Computed values

CoPdNi2 (I-4m2, #119) by DFT (PBEsol) → mass density 10.19 g/cm³, ⟨d_NN⟩ 2.528 angstrom, a-axis lattice constant 3.575 angstrom, c 7.212 angstrom, average of the 12 shortest interatomic distances from the Co site 2.535 angstrom
Cd4Pb2S3Se3 (P3m1) by DFT (PBEsol) → mass density 5.675 g/cm³, ⟨d_NN⟩ 2.610 angstrom, a-axis lattice constant 4.241 angstrom, c 22.48 angstrom, average of the 4 shortest interatomic distances from the Pb site 2.886 angstrom